Computed values

α-cristobalite SiO2(101) at a hydroxyl coverage of 4.9 nm⁻² (one OH per silanol Si), reaction O-Si(SiCl3)Cl2* + NH3 → O-SiCl2(NH2)* + SiHCl3 (co-reactant's ligand exchange; following O-H* + Si2Cl6 → O-Si(SiCl3)Cl2* + HCl; the grafted Si is bonded to one O of the surface; SiCl3 = trichlorosilyl), 1.63 nm² cell by r2SCAN+rVV10 (remark: so low a frequency is only rough) => transition-state ν_imag (lower bound) 92 1/cm
Si(110) surface with each topmost Si atom bonded to one H atom, etch step (*Si)(*SiH)Si(OH)2 + HF(g) → (*SiH)SiF(OH)2 + *SiH (HF breaking the Si-Si back bond; once the site has reacted with 1 H2O), 1.25 nm² cell by r2SCAN+rVV10 (remark: so low a frequency is only rough) => transition-state imaginary frequency ν‡ (lower limit) 140 1/cm